We ran r2SCAN+rVV10 on In₄SnTe₇ (space group Pmn2₁, #31) and found that its r2SCAN phonon thermal conductivity in the a direction at room temperature from Boltzmann transport theory is 0.42 W/mK, its b-axis κl at room temperature obtained by solving the BTE with the r²SCAN functional is 0.46 W/mK, its lattice thermal conductivity κL in the c direction at room temperature from the phonon BTE with the r2SCAN functional is 0.73 W/mK, its Λ50 at room temperature (phonon BTE, r2SCAN) is 16.4 nm, its direction-averaged phonon thermal conductivity of the isotopically pure crystal at room temperature from the Boltzmann transport equation with r2SCAN is 0.54 W/mK and its τ_4ph⁻¹/τ_tot⁻¹ for heat-carrying modes (r2SCAN-BTE, T = 300 K) is 25.0 %.
We ran r2SCAN+rVV10 on AgGa₂AsSe₂ (space group I4̄m2, #119) and found that its r2SCAN phonon thermal conductivity in the a direction at room temperature from Boltzmann transport theory is 2.24 W/mK, its b-axis κl at room temperature obtained by solving the BTE with the r²SCAN functional is 2.24 W/mK, its lattice thermal conductivity κL in the c direction at room temperature from the phonon BTE with the r2SCAN functional is 0.71 W/mK, its Λ50 at room temperature (phonon BTE, r2SCAN) is 9.9 nm, its direction-averaged phonon thermal conductivity of the isotopically pure crystal at room temperature from the Boltzmann transport equation with r2SCAN is 1.75 W/mK and its τ_4ph⁻¹/τ_tot⁻¹ for heat-carrying modes (r2SCAN-BTE, T = 300 K) is 26.4 %.
When Sn8Te7S (space group R3m) is calculated with r2SCAN+rVV10 (remark: without scattering by electrons; metallic, and in good metals electrons carry most of the heat; the lattice part leaves out scattering by electrons, so may be too high), the r2SCAN phonon thermal conductivity in the a direction at room temperature from Boltzmann transport theory is 1.42 W/mK, the b-axis κl at room temperature obtained by solving the BTE with the r²SCAN functional is 1.42 W/mK, the lattice thermal conductivity κL in the c direction at room temperature from the phonon BTE with the r2SCAN functional is 1.46 W/mK, the direction-averaged phonon thermal conductivity of the isotopically pure crystal at room temperature from the Boltzmann transport equation with r2SCAN is 1.44 W/mK and the r2SCAN Boltzmann-transport lattice thermal conductivity κl along the best-conducting direction at room temperature is 1.46 W/mK.
When CuGaSe2 (space group P-4m2) is calculated with r2SCAN, the r2SCAN phonon thermal conductivity in the a direction at room temperature from Boltzmann transport theory is 10.20 W/mK, the b-axis κl at room temperature obtained by solving the BTE with the r²SCAN functional is 10.20 W/mK, the lattice thermal conductivity κL in the c direction at room temperature from the phonon BTE with the r2SCAN functional is 7.79 W/mK, the Λ50 at room temperature (phonon BTE, r2SCAN) is 154.2 nm, the direction-averaged phonon thermal conductivity of the isotopically pure crystal at room temperature from the Boltzmann transport equation with r2SCAN is 9.53 W/mK and the τ_4ph⁻¹/τ_tot⁻¹ for heat-carrying modes (r2SCAN-BTE, T = 300 K) is 13.6 %.
We ran r2SCAN+rVV10 on CaMg₅Sb₄ (space group P3̄m1, #164) and found that its r2SCAN phonon thermal conductivity in the a direction at room temperature from Boltzmann transport theory is 1.78 W/mK, its b-axis κl at room temperature obtained by solving the BTE with the r²SCAN functional is 1.78 W/mK, its lattice thermal conductivity κL in the c direction at room temperature from the phonon BTE with the r2SCAN functional is 1.85 W/mK, its Λ50 at room temperature (phonon BTE, r2SCAN) is 11.6 nm, its direction-averaged phonon thermal conductivity of the isotopically pure crystal at room temperature from the Boltzmann transport equation with r2SCAN is 1.83 W/mK and its τ_4ph⁻¹/τ_tot⁻¹ for heat-carrying modes (r2SCAN-BTE, T = 300 K) is 13.0 %.
We ran r2SCAN on LiNbO3-type MgTiO₃ (space group R3c, #161) and found that its r2SCAN phonon thermal conductivity in the a direction at room temperature from Boltzmann transport theory is 12.72 W/mK, its b-axis κl at room temperature obtained by solving the BTE with the r²SCAN functional is 12.72 W/mK, its lattice thermal conductivity κL in the c direction at room temperature from the phonon BTE with the r2SCAN functional is 12.17 W/mK, its Λ50 at room temperature (phonon BTE, r2SCAN) is 31.1 nm, its direction-averaged phonon thermal conductivity of the isotopically pure crystal at room temperature from the Boltzmann transport equation with r2SCAN is 12.70 W/mK and its τ_4ph⁻¹/τ_tot⁻¹ for heat-carrying modes (r2SCAN-BTE, T = 300 K) is 4.0 %. Experiment gives MgTiO3 (R-3) a thermal conductivity of 6.7 W/(m K) (ceramic, 298 K, 1.7% porosity) and a thermal conductivity of 7.53 W/(m K) (commercial dielectric ceramic grade).
When Sr4GeP4 (space group P-43n) is calculated with r2SCAN+rVV10, the r2SCAN phonon thermal conductivity in the a direction at room temperature from Boltzmann transport theory is 3.41 W/mK, the b-axis κl at room temperature obtained by solving the BTE with the r²SCAN functional is 3.41 W/mK, the lattice thermal conductivity κL in the c direction at room temperature from the phonon BTE with the r2SCAN functional is 3.41 W/mK, the Λ50 at room temperature (phonon BTE, r2SCAN) is 138.1 nm, the direction-averaged phonon thermal conductivity of the isotopically pure crystal at room temperature from the Boltzmann transport equation with r2SCAN is 3.41 W/mK and the τ_4ph⁻¹/τ_tot⁻¹ for heat-carrying modes (r2SCAN-BTE, T = 300 K) is 3.0 %.
When Ca₆Al₂O (space group C2/m, #12) is calculated with r2SCAN (remark: without scattering by electrons or spins; metallic, and in good metals electrons carry most of the heat; the lattice part leaves out scattering by electrons, so may be too high), the r2SCAN phonon thermal conductivity in the a direction at room temperature from Boltzmann transport theory is 1.92 W/mK, the b-axis κl at room temperature obtained by solving the BTE with the r²SCAN functional is 1.52 W/mK, the lattice thermal conductivity κL in the c direction at room temperature from the phonon BTE with the r2SCAN functional is 1.56 W/mK, the direction-averaged phonon thermal conductivity of the isotopically pure crystal at room temperature from the Boltzmann transport equation with r2SCAN is 1.74 W/mK and the r2SCAN Boltzmann-transport lattice thermal conductivity κl along the best-conducting direction at room temperature is 2.10 W/mK.